First-principles data

- trigonal Mn2Rh3Sb (space group No. 164), +3% biaxial strain in the (0001) plane, other dimensions held: AM05 DOS within ~0.2 eV of EF 0.597 states/eV per atom, spin polarisation near the Fermi level -0.26 %, largest on-site spin moment 3.786 μ_B
- hexagonal PdNi5 (space group No. 189): LDA theoretical VBM–CBM gap 0.0 eV
- orthorhombic LiSnNO (space group No. 59): PBEsol Voigt–Reuss–Hill shear modulus 74.89 GPa, Hill-averaged Young's modulus 184.5 GPa, Poisson's ratio (Hill) 0.232, polycrystalline longitudinal sound velocity 5.951 km/s, polycrystalline shear wave velocity 3.517 km/s
- cubic Cr2FeGa (space group No. 216): PBEsol+SOC (remark: doubtful) total magnetic moment per atom 0.2 μB per atom
- orthorhombic AlNbF8 (space group No. 38): PET-MAD-S 1.6+D3(BJ) (machine-learned potential) enthalpy of formation -3.4 eV per atom
- monoclinic Cu5Co2Ni5 (space group No. 12): PET-OMat-S (machine-learned potential) enthalpy of formation 0.1 eV per atom
- CsKIn2O2 (space group Cm): MS-PBEl electron effective mass m* 0.51 m₀
- tetragonal MnFePdNi9 (space group No. 99): LDA total magnetic moment per atom 0.9 μB per atom